Calculated properties

the gas-phase reaction SiI3OCH3 → SiHI3 + HCHO by ωB97M(2)//PBE0-D3(BJ) (remark: not checked against measurements) -> Δ_rH(298 K) 192.9 kJ/mol
gas-phase addition of N2H4 to MoO2Cl2 to form MoO(NH2NH)(OH)Cl2 by ωB97M-V//ωB97X-D3(BJ) (remark: not checked against measurements) -> Δ_rH(298 K) -31.8 kJ/mol, reaction Gibbs energy Δ_rG at 100 °C and 1 bar 34.6 kJ/mol, reaction Gibbs energy Δ_rG at 200 °C and 1 bar 52.2 kJ/mol, reaction Gibbs energy Δ_rG at 300 °C and 1 bar 69.6 kJ/mol, reaction Gibbs energy Δ_rG at 400 °C and 1 bar 86.7 kJ/mol
metathesis reaction GeH4 + SiH3N(CH3)2 → GeH3N(CH3)2 + SiH4 in the gas phase by CCSD(T)//ωB97X-D3(BJ) (remark: not checked against measurements) -> Δ_rH(298 K) 41.5 kJ/mol
reaction of MoBr4 with Si2H6 to form Mo(SiH3)Br3 and SiH3Br in the gas phase by PW6B95-D3(BJ)//ωB97X-D3(BJ) (remark: not checked against measurements) -> Δ_rH(298 K) 9.8 kJ/mol
the gas-phase protolysis Ru(EtCp)2 + CH3OH → Ru(CH3O)(EtCp) + EtCpH, EtCpH: 1-ethylcyclopentadiene by r2SCAN-D4//ωB97X-D3(BJ) (remark: the same calculation in ωB97M-V missed its lab check on transition metals' reaction enthalpies) -> Δ_rH(298 K) 234.5 kJ/mol
gas-phase reaction SiCl(CH3)3 + Si(NH2)(OSiH3)3 → Si(CH3)3(NHSi(OSiH3)3) + HCl, second reactant: a molecular model of an amino group on oxide; surface modeled: silicon oxynitride by ωB97M-V//ωB97X-D3(BJ) (remark: not checked against measurements) -> Δ_rH(298 K) 34.1 kJ/mol, reaction Gibbs energy Δ_rG at 100 °C and 1 bar 50.7 kJ/mol, reaction Gibbs energy Δ_rG at 200 °C and 1 bar 56.0 kJ/mol, reaction Gibbs energy Δ_rG at 300 °C and 1 bar 61.4 kJ/mol, reaction Gibbs energy Δ_rG at 400 °C and 1 bar 66.8 kJ/mol
gas-phase reaction HF + Si(OH)(OSiH3)3 → H2O + SiF(OSiH3)3, second reactant: a molecular model of a lone silanol; surface modeled: silica by ωB97M-V//ωB97X-D3(BJ) (remark: not checked against measurements) -> Δ_rH(298 K) -38.9 kJ/mol, reaction Gibbs energy Δ_rG at 100 °C and 1 bar -35.7 kJ/mol, reaction Gibbs energy Δ_rG at 200 °C and 1 bar -35.0 kJ/mol, reaction Gibbs energy Δ_rG at 300 °C and 1 bar -34.2 kJ/mol, reaction Gibbs energy Δ_rG at 400 °C and 1 bar -33.3 kJ/mol
gas-phase reaction Al(Me-amd)(CH3)2 → Al(Me-amd) + C2H6, Me-amd: N,N'-dimethylacetamidinate by optB88-vdW//PBE0-D3(BJ) (remark: not checked against measurements) -> Δ_rH(298 K) 171.2 kJ/mol
gas-phase reaction C6H6 → cyclo[CCCHCHCHCH] + H2 by ωB97M(2)//PBE0-D3(BJ) (remark: not checked against measurements) -> Δ_rH(298 K) 395.3 kJ/mol
metathesis reaction AlF3 + AlH3 → AlHF2 + AlH2F in the gas phase by CCSD(T)//ωB97X-D3(BJ) (remark: not checked against measurements) -> Δ_rH(298 K) -21.4 kJ/mol
gas-phase oxidative addition Rh(C2H4)2(acac) + NH3 → RhH(C2H4)2(acac)(NH2), acac: acetylacetonate by ωB97M-V//ωB97X-D3(BJ) (remark: this method missed its lab check on transition metals' reaction enthalpies) -> Δ_rH(298 K) 106.7 kJ/mol, reaction Gibbs energy Δ_rG at 100 °C and 1 bar 157.0 kJ/mol, reaction Gibbs energy Δ_rG at 200 °C and 1 bar 170.4 kJ/mol, reaction Gibbs energy Δ_rG at 300 °C and 1 bar 183.5 kJ/mol, reaction Gibbs energy Δ_rG at 400 °C and 1 bar 196.4 kJ/mol
metathesis reaction WO2Cl2 + Al(CH3)3 → WO2(CH3)Cl + Al(CH3)2Cl in the gas phase by CCSD(T)//ωB97X-D3(BJ) (remark: not checked against measurements) -> Δ_rH(298 K) -56.3 kJ/mol
the gas-phase reaction Cu(OtBu) → Cu(OH) + Me2C=CH2 by ωB97M-V//PBE0-D3(BJ) (remark: not checked against measurements) -> ΔH_rxn at 298 K 58.3 kJ/mol, ΔG_rxn at 298 K and 1 bar 8 kJ/mol, ΔG_rxn at 500 K and 1 bar -28 kJ/mol, ΔG_rxn at 700 K and 1 bar -63 kJ/mol
metathesis reaction Al(CH3)3 + BH3 → AlH(CH3)2 + BH2CH3 in the gas phase by PBE0-D3(BJ)//ωB97X-D3(BJ) (remark: not checked against measurements) -> Δ_rH(298 K) -15.1 kJ/mol
gas-phase reaction SiMe(NMe2)3 + HF → SiF(NMe2)3 + CH4 by ωB97M(2)//PBE0-D3(BJ) -> ΔH_rxn at 298 K -165.2 kJ/mol
gas-phase reaction WOCl4 + HF → WOFCl3 + HCl by ωB97M-V//PBE0-D3(BJ) -> ΔH_rxn at 298 K -25.2 kJ/mol, ΔG_rxn at 298 K and 1 bar -29 kJ/mol, ΔG_rxn at 500 K and 1 bar -32 kJ/mol, ΔG_rxn at 700 K and 1 bar -35 kJ/mol
the gas-phase reaction ZnMe(nPr) → ZnHMe + propene by PBE0-D3(BJ) (remark: not checked against measurements) -> ΔH_rxn at 298 K 102.7 kJ/mol, entropy change of the reaction at 298 K and 1 bar 138 J/(mol K)
the gas-phase reaction Ru(thd)2(CO)2 + H2 → RuH(thd)(CO)2 + Hthd, thd: 2,2,6,6-tetramethyl-3,5-heptanedionato by r2SCAN-D4//PBE0-D3(BJ) (remark: not checked against measurements) -> ΔH_rxn at 298 K 72.4 kJ/mol
gas-phase reaction CoI2 → Co + I2 by r2SCAN-D4//PBE0-D3(BJ) (remark: not checked against measurements; spin-orbit coupling is treated only roughly) -> Δ_rH(298 K) 425.1 kJ/mol
gas-phase reaction Hf(CH3)2Cp2 + Si(OH)(OSiH3)3 → Hf(OSi(OSiH3)3)(CH3)2Cp + CpH, second reactant: a molecular model of a lone silanol; surface modeled: silica by PBE0-D3(BJ)//ωB97X-D3(BJ) (remark: not checked against measurements) -> Δ_rH(298 K) -16.1 kJ/mol
gas-phase reaction cyclo[CH(CH2CH3)CH2CH2CH2CH2] → cyclo[CH2CH2CH2CH2CH] + C2H5 by rev-vdW-DF2//PBE0-D3(BJ) -> Δ_rH(298 K) 338.1 kJ/mol
reaction of TaBr5 with N2H4 to form Ta(NH2NH)Br4 and HBr in the gas phase by ωB97M-V//ωB97X-D3(BJ) (remark: this method missed its lab check on transition metals' reaction enthalpies) -> Δ_rH(298 K) -39.7 kJ/mol, reaction Gibbs energy Δ_rG at 100 °C and 1 bar -32.6 kJ/mol, reaction Gibbs energy Δ_rG at 200 °C and 1 bar -31.2 kJ/mol, reaction Gibbs energy Δ_rG at 300 °C and 1 bar -30.1 kJ/mol, reaction Gibbs energy Δ_rG at 400 °C and 1 bar -29.1 kJ/mol
gas-phase reaction SiH2I2 + H2O → SiHI2(OH) + H2 by PBE0-D3(BJ) -> ΔH_rxn at 298 K -81.4 kJ/mol, entropy change of the reaction at 298 K and 1 bar -24 J/(mol K)
the gas-phase reaction SiH3I → SiHI + H2 by ωB97M-V//PBE0-D3(BJ) (remark: not checked against measurements) -> Δ_rH(298 K) 184.9 kJ/mol